intermetallic MoZn4Cd2 [I4/mmm] by MACE-MPA-0 (machine-learned potential) -> average volume per atom 18 Å3/atom
EuAuP [I-4m2] by PET-OMat-S (machine-learned potential) -> Hill shear modulus 33.23 GPa, Hill-averaged Young's modulus 85.84 GPa, elastic stiffness c11 109.5 GPa, elastic stiffness c12 40.48 GPa, elastic stiffness c13 46.30 GPa, elastic stiffness c33 136.9 GPa
RuPt [P4/mmm] by r²SCAN -> average volume per atom 14 Å3/atom
Cu2ZnSi2 [C2/m], +1% biaxial strain in the (001) plane by HSE -> calculated band gap 0.0 eV
ScInTe2 [P-3m1] by LDA -> calculated band gap 0.0 eV
silver bismuth aluminum selenide Ag2BiAlSe4 [C2/m] by rMS-RPBEl -> calculated band gap 0.0 eV
intermetallic Fe6Co2MnNi [I4mm], I4mm order with 71% unlike pairs by GGA-PBEsol -> DOS near EF (about ±0.4 eV) 1.083 states/eV per atom, spin polarization around the Fermi energy -18.22 %, highest spin magnetic moment among all atomic sites 2.720 μ_B, E − E(P4mm order, 0% unlike pairs) 4.718 meV/atom
cobalt aluminum germanide CoAl6Ge2 [P-6], -4.5% uniaxial strain along [11-20] by M06-SX -> calculated band gap 0.0 eV
titanium niobium tantalum carbide TiNb2TaC4 [P2/m] by PET-OMat-S (machine-learned potential) -> enthalpy of formation -0.7 eV/atom
scandium zinc tin nitride Sc2ZnSnN4 [Pm] by GGA-PBEsol -> bulk modulus B 138 GPa
ordered GeSe0.25Te0.75 [Pm], -1.6% uniaxial strain along [100] by LDA (remark: doubtful: the gap is so narrow that the bands may be inverted) -> hole conductivity effective mass (directional harmonic mean) 0.086 mₑ
intermetallic V10Ru [C2/m], +1% biaxial strain in the (001) plane by r²SCAN -> DOS near EF (about ±0.4 eV) 1.237 states/eV per atom, strain energy per atom 1.335 meV/atom, mean biaxial stress (tension positive) 1.481 GPa
barium magnesium silicide Ba2Mg5Si3 [P4mm] by PET-MAD-S 1.6 (machine-learned potential) -> average volume per atom 25 Å3/atom
ε-tellurium tetraiodide by r²SCAN+D3(BJ) -> calculated band gap 1.8 eV
ordered W1.5Mo0.5CuAl5 [P4/mmm] by PET-OMat-S (machine-learned potential) -> bulk modulus B 146 GPa
intermetallic Sc4PtAu2Ga [R-3m] by r²SCAN -> enthalpy of formation -0.9 eV/atom
intermetallic Au2AgSn [P4/mmm] by LDA -> DOS near EF (about ±0.2 eV) 0.272 states/eV per atom, average Fermi velocity 10.23 10⁵ m/s
Ta7V [Pmmm] by LDA -> calculated band gap 0.0 eV
yttrium iron germanide YFeGe [P4/nmm] by GGA-PBEsol -> calculated band gap 0.0 eV
ZrMnNi4Te6 [Pm] by rev-vdW-DF2 -> enthalpy of formation -0.3 eV/atom
calcium rhodium oxide CaRh2O6 [P-31m], on the lattice of SrRh2O6 by PBEsol+SOC -> DOS near EF (about ±0.2 eV) 0.900 states/eV per atom, highest spin magnetic moment among all atomic sites 0.597 μ_B, magnitude of the largest atomic orbital magnetic moment 0.006 μ_B
ordered Sn0.25Ge0.125Si0.625 [Cmm2] by r²SCAN -> conduction-band effective mass 0.32 mₑ
Mn4Pt4Ni [I4/mmm] by HSE12s (remark: not the ground state) -> magnetic moment 2.1 μB/atom
intermetallic Co2AuSn [P4/mmm] by WC -> magnetic moment 0.3 μB/atom